Simulation summary

Compound; Symmetry; System; Functional; Result
tetragonal ZnGeP₂ (zinc germanium diphosphide); P4̄m2; biaxially strained by +1% in the (001) plane; PET-MAD-S 1.6 (machine-learned potential); "ΔE vs. the undeformed cell 1.483 meV per atom; mean in-plane normal stress in the tension-positive convention 1.181 GPa"
cubic trizirconium tetranitride; -; biaxially strained by -1% in the (001) plane; r²SCAN; "ΔE vs. the undeformed cell 3.021 meV per atom; mean in-plane normal stress in the tension-positive convention -4.486 GPa"
tetragonal B3 N2 P1; I4̄m2; uniaxial [110] strain of -2.4%; r²SCAN; "ΔE vs. the undeformed cell 7.446 meV per atom; σ (uniaxial, tension positive) -12.51 GPa"
Fe6AlGaSi4; I4/mmm; -1.5% uniaxial strain along [001]; PET-MAD-S 1.6 (machine-learned potential); "ΔE vs. the undeformed cell 2.175 meV per atom; σ (uniaxial, tension positive) -4.639 GPa"